An oxygen dopant on a nitrogen site (site 2 of 8) in Ge2SiN4 (Pm) (x_O = 12.5%) was studied in GGA-PBEsol, where its net spin moment of the cell equals 0.954 μB and its largest spin moment on one atom equals 0.153 μB. An iron dopant on a nickel site in nickel monoxide (R-3m) (on 1 of 14 sublattice sites) was studied in GGA-PBE (remark: doubtful: the moment doesn't fit the electron count, so bands are partly filled on this k-mesh), where its net spin moment of the cell equals 2.201 μB and its largest spin moment on one atom equals 3.479 μB. Within GGA-PBEsol, Al substituting for Cd in Mg2CdZnTe4 (P3m1) (1 in 4) (remark: doubtful: the moment doesn't fit the electron count, so bands are partly filled on this k-mesh) is found to have a net spin moment of the cell of 0.527 μB and a largest spin moment on one atom of 0.063 μB. Within r2SCAN meta-GGA, a nitrogen dopant on an oxygen site (4-fold site) in NaLiNb2O6 (R3) (on 1 of 24 sublattice sites) is found to have a net spin moment of the cell of 1 μB and a largest spin moment on one atom of 0.617 μB. Within GGA-PBE, Bi substituting for Te (site 2 of 2) in Mg4S3Te (Pm) (1 in 4) (remark: doubtful) is found to have a net spin moment of the cell of 0.333 μB and a largest spin moment on one atom of 0.193 μB. Within DFT-LDA, a chlorine dopant on an oxygen site (site 3 of 6) in Pb3ZrTi2O9 (Pmm2) (on 1 of 18 sublattice sites) (remark: doubtful: the moment doesn't fit the electron count, so bands are partly filled on this k-mesh) is found to have a net spin moment of the cell of 0.559 μB and a largest spin moment on one atom of 0.124 μB. A neutral tin-site vacancy (site 2 of 2) in ordered Sn0.5Si0.5C (P3m1) (32-atom supercell) was studied in GGA-PBEsol (remark: doubtful: the moment doesn't fit the electron count, so bands are partly filled on this k-mesh), where its net spin moment of the cell equals 0.687 μB and its largest spin moment on one atom equals 0.149 μB. A neutral gallium-site vacancy (site 4 of 5) in ordered Ga0.625Al0.375As (P3m1) (48-atom supercell) was studied in GGA-PBEsol (remark: doubtful), where its net spin moment of the cell equals 0.918 μB.